## Nb₂W₂SSe₇ in Pm, biaxially strained by -2% in the (001) plane
PBE+D3(BJ) results
longest Se bond length in the first coordination shell: 2.583 Å
ε⊥ (normal to the (001) plane): 0.638 %

## Mo4SeS7 in Cm, +1.5% biaxial strain in the (001) plane
PBE+D3(BJ) results
longest Se bond length in the first coordination shell: 2.529 Å
ε⊥ (normal to the (001) plane): -0.569 %

## Pb2SiSe4 in P21/c, +2% uniaxial strain along [001]
r²SCAN results
longest Se bond length in the first coordination shell: 2.291 Å
average lateral strain: -0.708 %

## TeSe₅ in C2, at 1.5 gigapascals
GGA-PBE results
longest Se bond length in the first coordination shell: 2.665 Å
ΔV/V: -10.65 %

## HgZn7Se4S4 in Pm, -1% biaxial strain in the (001) plane
GGA-PBE results
longest Se bond length in the first coordination shell: 2.642 Å
ε⊥ (normal to the (001) plane): 0.607 %

## NbSe2F in Amm2, at 2 GPa
GGA-PBEsol results
longest Se bond length in the first coordination shell: 2.523 Å
ΔV/V: -4.782 %

## Sn₄S₂SeTe in Pm, biaxially strained by -1% in the (001) plane
rev-vdW-DF2 results
longest Se bond length in the first coordination shell: 2.840 Å
ε⊥ (normal to the (001) plane): 0.432 %